When a sheet of zinc chloride (ZnCl2) (+0.75% equibiaxial in-plane strain) is calculated with DFT-PBEsol, the avg. NN distance rNN is 2.451 Å, the thickness between the outermost atoms is 2.704 Å, the shortest Cl–neighbor distance in the first coordination shell is 2.451 Å and the longest Cl–neighbour distance in the first coordination sphere is 2.451 Å. When YNiAl4Sn2 [R-3m] (on the lattice of YNiAl4Ge2) is calculated with DFT-r2SCAN, the avg. NN distance rNN is 2.472 Å and the mean Sn-site bond distance (CN = 7) is 2.772 Å. When WFeRu6 [P4/mmm] (strained +1.12% in shear between [001] and [110]) is calculated with DFT-PBEsol (remark: not the ground state), the avg. NN distance rNN is 2.610 Å, the shortest Ru–neighbor distance in the first coordination shell is 2.577 Å and the longest Ru–neighbour distance in the first coordination sphere is 2.756 Å. We ran DFT-r2SCAN on C49 zirconium disilicide (+2.25% uniaxial deformation along [100], cell otherwise fixed) and found that its avg. NN distance rNN is 2.592 Å, its shortest Zr–neighbor distance in the first coordination shell is 2.749 Å and its longest Zr–neighbour distance in the first coordination sphere is 3.011 Å. When CaPdSn2 [Cmcm] (on the lattice of BaPdSn2) is calculated with DFT-r2SCAN, the avg. NN distance rNN is 2.897 Å and the mean Ca-site bond distance (CN = 15) is 3.688 Å. We ran DFT-PBEsol on Y2S2Te [I4/mmm] (on the lattice of Pr2S2Te) and found that its avg. NN distance rNN is 2.849 Å and its mean Y-site bond distance (CN = 4) is 2.638 Å. When BaCaSnO4 [Cmc21] (on the lattice of BaSrSnO4) is calculated with DFT-HSE06, the avg. NN distance rNN is 2.184 Å and the mean Ca-site bond distance (CN = 8) is 2.741 Å. We ran DFT-PBEsol on K3MgZn2P3O12 [C2] (on the lattice of K3MgZn2As3O12) and found that its avg. NN distance rNN is 1.791 Å and its mean P-site bond distance (CN = 4) is 1.553 Å. When AgInAl5 [P4/mmm] (at the lattice parameters of AgInGa5) is calculated with DFT-r2SCAN, the avg. NN distance rNN is 2.873 Å and the average distance from the Al site to its first coordination shell is 2.886 Å. We ran DFT-HSE06 on Rb2SBr4 [I4/mmm] (strained +4.5% in shear between [100] and [001]) and found that its avg. NN distance rNN is 2.790 Å, its shortest Rb–neighbor distance in the first coordination shell is 3.522 Å and its longest Rb–neighbour distance in the first coordination sphere is 3.634 Å. When NiAgCu12Ge2 [Imm2] (-3.6% biaxial strain in the (001) plane, other dimensions held) is calculated with DFT-r2SCAN, the avg. NN distance rNN is 2.453 Å, the shortest Cu–neighbor distance in the first coordination shell is 2.425 Å and the longest Cu–neighbour distance in the first coordination sphere is 2.643 Å. When Ir7Ni2 [P-31m] (at the lattice parameters of Co7Ni2) is calculated with DFT-r2SCAN, the avg. NN distance rNN is 2.437 Å and the mean Ir-site bond distance (CN = 12) is 2.477 Å. We ran DFT-r2SCAN on W2Mo2Ni [P1] (+1.5% biaxial (001) strain at constant perpendicular cell length) and found that its avg. NN distance rNN is 2.672 Å, its shortest W–neighbor distance in the first coordination shell is 2.669 Å and its longest W–neighbour distance in the first coordination sphere is 3.252 Å. When Si3Ge6C [R3m] (+2% uniaxial deformation along [0001], cell otherwise fixed) is calculated with DFT-r2SCAN, the avg. NN distance rNN is 2.283 Å, the shortest Ge–neighbor distance in the first coordination shell is 2.292 Å and the longest Ge–neighbour distance in the first coordination sphere is 2.500 Å. We ran DFT-HSE06 on a sheet of InSiTe3 (-3% equibiaxial in-plane strain) and found that its avg. NN distance rNN is 2.542 Å, its thickness between the outermost atoms is 3.849 Å, its shortest Te–neighbor distance in the first coordination shell is 2.480 Å and its longest Te–neighbour distance in the first coordination sphere is 2.480 Å. When PbHg4S3Se2 [C2/m] (at the lattice parameters of PbCd4S3Se2) is calculated with DFT-r2SCAN, the avg. NN distance rNN is 2.772 Å and the mean Hg-site bond distance (CN = 6) is 2.809 Å.